Computed values

## CaO$_2$ (C2/c)
r²SCAN, Reuss's bound at 300 K results
r2SCAN Reuss-averaged bulk modulus at room temperature: 95.9 GPa

## HfTi$_2$B$_6$ (C2/m)
r²SCAN+rVV10 results
bulk modulus B: 260 GPa

## MgAlIrS4 (Imma), (001) surface
DFT (r2SCAN) results
remark: may be polar
surface energy per unit area: 0.89 J/m2

## Cu2BeSiSe4 (I-4)
DFT (PBEsol) results
modulus of rigidity (G): 37 GPa
Young modulus: 96 GPa

## LiMgHfB$_6$ (P$\bar{6}$m2)
phonons alone in r²SCAN, at 300 K results
r2SCAN electron mean free path at room temperature: 15.0 nm

## HfTa$_2$Fe$_3$Sb$_3$ (Imm2), double counting: fixed, bands: r2scan, kelvin: 600, wavelength: 5000
r²SCAN+DMFT at 600 K with no U on the anions and a fixed double counting, paramagnetic, from the conductivity under 0.5 eV results
DMFT plasma frequency from the optical conductivity below 0.5 eV: 2.41 eV

## CuZnF$_4$ (C2/m)
r²SCAN+U results
heat of formation: -2.24 eV atom⁻¹

## Mg$_5$Ag$_2$Sb$_4$ (P$\bar{4}$2m), (2 2 1) surface
DFT (r2SCAN) results
surface energy per unit area: 0.47 J/m2